Computed values

Cl diffusion along the Σ17 (410)[001] symmetric tilt grain boundary in fcc Cu by r2SCAN (remark: this method missed its lab check; may depend on the cell's width) → Q along [001] (formation + migration) 1.24 eV, change in diffusion activation energy from bulk to boundary (direction of lowest activation energy) -0.20 eV, Ea,gb(min) − Ea,bulk + ΔE_seg -1.82 eV
Pb diffusion along the Σ5 (310)[001] symmetric tilt grain boundary in fcc Rh by PBEsol (remark: the same calculation in r2SCAN missed its lab check) → Q along [001] (formation + migration) 2.38 eV, Q along [1-30] (formation + migration) 2.59 eV
H diffusion along the (11-21)[1-100] symmetric tilt grain boundary in hcp Ru by RPBE (remark: the same calculation in r2SCAN missed its lab check) → Q along [1-100] (formation + migration) 0.46 eV, Q along [11-2-6] (formation + migration) 0.46 eV, change in diffusion activation energy from bulk to boundary (direction of lowest activation energy) -0.04 eV, Ea,gb(min) − Ea,bulk + ΔE_seg -0.03 eV
Ta grain-boundary diffusion in bcc Mo, Σ9 (114)/[1-10] symmetric tilt boundary by PBEsol (remark: the same calculation in r2SCAN missed its lab check; may depend on the cell's width) → Q along [1-10] (formation + migration) 3.29 eV, change in diffusion activation energy from bulk to boundary (direction of lowest activation energy) -1.01 eV, Ea,gb(min) − Ea,bulk + ΔE_seg -1.42 eV